DFT results

Compound	Case	Theory	Remark	Result
B diffusion along the Σ3(112)[1-10] symmetric tilt GB in fcc Ir	-	RPBE	the same calculation in r2SCAN missed its lab check	migration barrier of the interstitial B (along [1-10]) 1.02 eV; migration barrier of the interstitial B (along [11-1]) 3.35 eV
boron diffusing along a symmetric Σ3 (112)[1-10] tilt grain boundary in BCC tungsten	-	DFT-PBEsol	the same calculation in r2SCAN missed its lab check	migration barrier of the interstitial B (along [1-10]) 2.42 eV; migration barrier of the interstitial B (along [11-1]) 2.77 eV
B diffusion along the Σ5 (001) twist grain boundary in bcc Mo	-	DFT-PBEsol	the same calculation in r2SCAN missed its lab check	migration barrier of the interstitial B (along [310]) 1.81 eV; migration barrier of the interstitial B (along [-130]) 1.81 eV
B diffusion along the coincidence interface of Mo(001) with TiN(001)	8:9 lattice match, 45° rotation, strains of -0.7% and -0.7% in TiN	RPBE	the same calculation in r2SCAN missed its lab check; an idealized interface	migration barrier of the interstitial B (along [010]) 1.45 eV; migration barrier of the interstitial B (along [-100]) 1.45 eV